Calculated properties

According to r²SCAN+rVV10, an interstitial palladium atom (Pdᵢ) in orthorhombic Sb₂Se₃ (Pnma) has a nearest-neighbour distance d_NN of Pd (neighbour: Sb), charge +4 of 2.55 angstrom, a nearest-neighbour distance d_NN of Pd (neighbour: Se), charge +2 of 2.50 angstrom, a nearest-neighbour distance d_NN of Pd (neighbour: Se), charge 0 of 2.45 angstrom and a nearest-neighbour distance d_NN of Pd (neighbour: Se), charge -2 of 2.54 angstrom.